Computed values

Q: What does rev-vdW-DF2 give for the adjacent Nb_Mo–Cl_S complex in free-standing monolayer 2H-MoS₂ (remark: not checked against measurements)?
A: The formation energy when neutral (from bcc Nb, Cl2 gas, bcc Mo and α-S) is -0.88 eV.

Task: estimate the rev-vdW-DF2 result for Ru interstitial inside the layer of free-standing monolayer 2H-WS₂ (remark: the same atoms are lower as another defect; not checked against measurements).
Answer: formation energy in the 0 charge state from hcp Ru 5.72 eV

Q: What does HSE06 give for Ni substituting for S in free-standing monolayer 1T-HfS₂ (remark: a hybrid suits the metal reservoir poorly; a lower bound, as the guest's own compounds aren't counted; not checked against measurements)?
A: The E^f(q = 0) at the Hf-rich limit, Ni chemical potential set by bulk fcc Ni is 1.45 eV and the E^f(q = 0) at the S-rich limit, Ni chemical potential set by bulk fcc Ni is 4.11 eV.